Ga3AlN4 (Cm, no. 8); a search for surface states (r²SCAN) (remark: may differ on a face or cut of like energy); computed reach of empty surface states into the gap 0.35 eV; computed reach of filled surface states into the gap 0.22 eV; computed part of the gap that surface states fill 0.57 eV
chalcopyrite AgGaSe2 (I-42d); a search for surface states (r²SCAN+rVV10) (remark: may differ on a face or cut of like energy); computed reach of empty surface states into the gap 0.00 eV; computed reach of filled surface states into the gap 0.00 eV; computed part of the gap that surface states fill 0.00 eV
Cu2CdGeTe2Se2 (C2, no. 5); a search for surface states (r²SCAN+rVV10) (remark: may differ on a face or cut of like energy; a narrow gap among heavy atoms, without spin-orbit coupling); computed reach of empty surface states into the gap 0.00 eV; computed reach of filled surface states into the gap 0.00 eV; computed part of the gap that surface states fill 0.00 eV
MgCd2ZnO4 (Imma, no. 74); a search for surface states (r²SCAN+rVV10) (remark: may differ on a face or cut of like energy); computed reach of empty surface states into the gap 0.03 eV; computed reach of filled surface states into the gap 0.04 eV; computed part of the gap that surface states fill 0.07 eV